Simulation summary

amorphous indium gallium oxide with an atomic In:Ga ratio of 1:1, In atom (bonded to 5 O; 3.88 Å from the defect) at an O vacancy holding two H (charge 0; as two H on metals; the missing O was bonded to 3 In and 1 Ga; nearest metals In at 1.9 Å, In at 2.1 Å, Ga at 2.4 Å, In at 2.5 Å and In at 3.9 Å); LAK on r2SCAN geometries (remark: such values missed their lab check, which had only other elements; a learned potential made the glass; the sign means little, as η is near 1); quadrupole coupling C_Q of ¹¹⁵In: 123 MHz
ruthenium aluminide (RuAl) [Pm-3m, cubic], vanadium diffusing by the vacancy mechanism, starting from V on Ru's site and a vacancy of Ru, whose lowest pair has V moved to Al's site, rich limits set by the pure elements or spontaneous vacancies, ignoring other compounds; r²SCAN (remark: this method missed its lab check; an upper bound; diffusion in real samples may be far faster); activation energy of diffusion with equilibrium vacancies (Ru-rich): 3.25 eV; activation energy of diffusion with equilibrium vacancies (Al-rich): 1.83 eV
a (111) superlattice of rock-salt MgO and CaO, 2 and 2 cation planes in turn, stress-free, space group R-3m, pseudocubic axes a ≤ b ≤ c, single domain at 0 K and fixed strain; GGA-PBEsol (remark: not checked against measurements; r2SCAN+rVV10 misses the rise in permittivity seen in real (Be,Mg)O films); permittivity between fields of ±1 MV/cm (normal to the layers): 13.7; polarization induced by 1 MV/cm (normal to the layers): 1.13 μC/cm²; energy density stored at 1 MV/cm (normal to the layers): 0.56 J/cm³
bare m-HfO2(-111) surface, ordered monolayer of the carboxylic acid C7H5F9O2 (R-COOH → RCOO* + H*, R = 1H,1H,2H,2H-perfluorohexyl, H* on a surface anion), 2.29 molecules per nm², 1 per cell; rev-vdW-DF2; number of gauche bonds in the tails: 0 per cell; mean number of bonds to the surface: 2 per molecule; mean bond length from the molecule's O to the surface's Hf: 2.20 Å
dissociation of adsorbed NiCl2 into adsorbed NiCl and Cl on Al/Ni-terminated NiAl(110) with 12.8 preadsorbed Al atoms per nm², 0.94 nm² cell; rev-vdW-DF2 (remark: this method puts whole depositions too far uphill; it may split as it lands; the surface itself rearranges); reaction energy (each species adsorbed separately): 0.10 eV
hydroxylated wurtzite ZnO(10-10), with 3.0 terminal OH, 3.0 bridging OH and 3.0 H2O per nm², reaction O-H* + Zr(NMe2)4 → O-Zr(NMe2)3* + HNMe2 (first ligand exchange), 1.34 nm² cell; r2SCAN+rVV10 (remark: not checked against measurements); reaction energy (from the separated reactants to the separated products): -1.56 eV; reaction energy (from the separated reactants to the separated products, at the best site found): -1.75 eV; reaction energy (from the separated reactants to the adsorbed products, before desorption): -1.80 eV; desorption energy of the gaseous product: 0.24 eV
amorphous InGaZnO4 of low density (4.75 g/cm³), O atom (neighbours Ga at 1.87 Å (which has 4 O), Ga at 1.88 Å (4 O), Zn at 1.91 Å (4 O)), defect-free, quenched sample 5, 1 eV broadening, energy scale calibrated to ZnO's measured peak; LAK with a full core hole on r2SCAN geometries (remark: not checked against measurements; a learned potential made the glass); peak cross-section of the O K-edge absorption (1st of 2 peaks): 1.30 Mb; peak cross-section of the O K-edge absorption (2nd of 2 peaks): 0.87 Mb
amorphous indium gallium oxide with an atomic In:Ga ratio of 1:5, O atom (bonded to 1 In and 2 Ga at 1.85 to 2.14 Å), defect-free, quenched sample 3; LAK on r2SCAN geometries (remark: such values missed their lab check; a learned potential made the glass); quadrupole coupling C_Q of ¹⁷O: 5.08 MHz
wurtzite aluminum nitride, beryllium–magnesium complex (Be_{Al}–Mg_{Al}), in its lowest form at each charge; r²SCAN (remark: the pair may not be bound; not checked against measurements); relaxation volume (charge -2, Fermi level at the valence band top): 1.4 Å³; relaxation volume (charge -2, Fermi level at the conduction band bottom): -12.1 Å³; slope of the formation energy with tensile biaxial strain in the (001) plane (charge -2, Fermi level at the valence band top): -257 meV/%; slope of the formation energy with tensile strain under uniaxial stress along [100] (charge -2, Fermi level at the valence band top, minimum over orientations): -94 meV/%; slope of the formation energy with tensile strain under uniaxial stress along [100] (charge -2, Fermi level at the valence band top, maximum over orientations): -89 meV/%
a-InGaZnO (In:Ga:Zn = 10:1:1), In atom (bonded to 5 O at 2.02 to 2.19 Å), defect-free, quenched sample 6; r2SCAN with semicore states (remark: such values missed their lab check, which had only other elements; a learned potential made the glass); quadrupole coupling C_Q of ¹¹⁵In: -93 MHz
an N dangling bond (backed by three Ga) with O in place of the N near the interface of HfO2 on GaN(0001), 1.2 Å into the GaN from interface 2, the N face, (000-1), of GaN against HfO2; r²SCAN (remark: one site in one model; not checked against measurements); passivation reaction energy (negative if exothermic) exchanging atoms with O2 molecules and N2 molecules (Fermi level at mid-gap of GaN): -3.48 eV
surface step Ru(hfac)* + O* → Ru* + CF3C(O)2CHC(CF3)O* on Ru(0001), hfac: hexafluoroacetylacetonate; harmonic transition-state theory on r2SCAN+rVV10//rev-vdW-DF2 (remark: the same calculation in rev-vdW-DF2 missed its lab check on barriers; the saddle is only one stage's, and another may be higher; the barrier may be far too high, as the path may not begin at the reactant's lowest pose; DFT didn't follow the whole path); log10 of the forward rate constant in s⁻¹ (200 °C, per site at unit coverages): -7.5; log10 of the forward rate constant in s⁻¹ (300 °C, per site at unit coverages): -4.0; log10 of the forward rate constant in s⁻¹ (400 °C, per site at unit coverages): -1.5; log10 of the backward rate constant in s⁻¹ (300 °C, per site at unit coverages): 7.0
bare (100) face of TiN, C atom (bonded to O and S, and to N of the surface) of intact adsorbed COS, coverage 0.86 per nm²; PBEsol ΔSCF on r2SCAN+rVV10 geometries (remark: not checked against measurements); core-level C 1s binding-energy shift (relative to C bonded to O and S in gaseous COS, after adding the adsorbate-free surface's work function): -5.40 eV
hexagonal lanthanum oxide [P-3m1, trigonal], lanthanum-site germanium (Ge_{La}), net spin 0 μB at charge +1 and 1 μB at charge 0; HSE (remark: one charge is never the lowest (negative U)); transition level above valence band (+1/0): 4.03 eV; transition level below conduction band (+1/0): 1.21 eV
InAs (110) surface, no adsorbates, etch step *InF + F2(g) → *InF-F + F (on 1 As), where F is shared with In (F2 splitting its F-F bond; once the site has reacted with 1 F2), 1.57 nm² cell; HSE06-D3(BJ)//r2SCAN+rVV10 (remark: not checked against measurements; a barrierless path may exist; a higher saddle may lie on the way; a lower path may exist; the saddle covers only a later part of the step); activation barrier (from the start of the path): 0.27 eV; transition-state energy (relative to the separated reactants): -5.37 eV
W at the coincidence interface of Ir(111) with Ta-terminated WC-type TaN(0001), one solute atom per 1.02 nm², matched at 16:13 surface cells, rotated by 13.9°, TaN strained by 2.7% and 2.7%; GGA-PBEsol (remark: not checked against measurements; an idealized interface, with no sites tried inside the TaN); segregation energy from a substitutional site in bulk Ir (negative if bound) (most stable site): 0.13 eV
Mn-doped 4H-SiC (P6₃mc, 1.56% of Si sites substituted, 7.6×10²⁰ cm⁻³), periodic array of neutral dopants, site beside 4 C (quasi-cubic), at the undoped r2SCAN lattice, site symmetry 3m, no spin-orbit coupling; LAK on r2SCAN geometries (remark: not checked against measurements; another form is close in energy, and other methods may prefer it); calculated mean energy of the second-lowest majority-spin Mn d level in the gap (above the valence band edge): 1.67 eV; calculated bottom of the second-lowest majority-spin Mn d level in the gap (above the valence band edge): 1.59 eV; calculated top of the second-lowest majority-spin Mn d level in the gap (above the valence band edge): 1.73 eV; filling of the second-lowest majority-spin Mn d level in the gap: 0.0 %; share on Mn of the second-lowest majority-spin Mn d level in the gap: 54 %
diffusion of the Si self-interstitial along the coincidence interface of tetragonal MoSi2(110) with N-terminated wurtzite AlN(000-1), matched at 4:9 surface cells, rotated by 0.1°, AlN strained by -2.8% and -3.1%; RPBE (remark: the same calculation in r2SCAN missed its lab check; an idealized interface); segregation energy from the same defect in bulk MoSi2 (negative if bound): -4.61 eV
bare bixbyite In2O3(111), ligand transfer O* + SOF2 → O-SOF* + F*, which hands F to a top In atom (originally bonded to 5 O), 1.78 nm² cell; rev-vdW-DF2//r2SCAN+rVV10 (remark: not checked against measurements; a higher saddle may lie on the way); transition-state energy (relative to the separated reactants): 0.14 eV; reverse barrier: 0.61 eV
formation of cyclo[CH(O)CHCHCHCHCH]* and H* from cyclo[CH(O)CHCHCH2CHCH]* on the Ir(100) facet; RPBE//rev-vdW-DF2 (remark: not checked against measurements); reaction energy (each species adsorbed separately): -0.18 eV
Si dangling bond (backed by two N and one O) with added O near the interface of Si2N2O on Si(001), 3.4 Å into the amorphous Si2N2O from interface 2; HSE (remark: one site in one model; the site was built around H, so may be tight; a lower structure may be missing; the passivant also bonds to other atoms; not checked against measurements); passivation reaction energy (negative if exothermic) exchanging atoms with O2 molecules (Fermi level at mid-gap of Si): -2.93 eV; passivation reaction energy (negative if exothermic) from H2O, releasing H2 (Fermi level at mid-gap of Si): -0.32 eV
elementary step Mo(NH3)(CO)5* → Mo(CO)5* + NH3* on the Mo/N termination of β-Mo2N(001); RPBE//rev-vdW-DF2 (remark: this method puts whole depositions too far uphill; the program warned about an electronic state); reaction energy (each species adsorbed separately): -0.91 eV
GaN(10-10), with one NH2 on each top Ga and one H on each top N, reaction N-H* + Ti(NMe2)4 → N-Ti(NMe2)3* + HNMe2 (first ligand exchange), 0.99 nm² cell; r2SCAN+rVV10; highest occupied level of the slab (before the step, relative to vacuum): -5.09 eV; lowest unoccupied level of the slab (before the step, relative to vacuum): -2.53 eV; change in the cell's outward dipole (at the transition state, from the surface before the step): 0.06 e Å
amorphous Ga-Zn oxide (Ga:Zn = 5:1), Ga atom (bonded to 5 O at 1.87 to 2.04 Å) (the higher in coupling of 2 such), defect-free, quenched sample 7; r2SCAN with semicore states (remark: such values missed their lab check; a learned potential made the glass); quadrupole coupling C_Q of ⁷¹Ga: 8.0 MHz